First-principles data

DFT-r2SCAN gives one impact of a neutral 25 eV Ar atom on bare (-111)-oriented monoclinic HfO2 surface (θ = 75°, impact parameters 1.67 Å to Hf at 0.9 Å below the top and 1.94 Å to O at 0.4 Å below the top, T = 0 K, snapshot at maximum force on the projectile) (remark: not checked against measurements; one trajectory, not a mean) a potential energy change ΔE_pot from the resting slab and far-off projectile of 3.52 eV.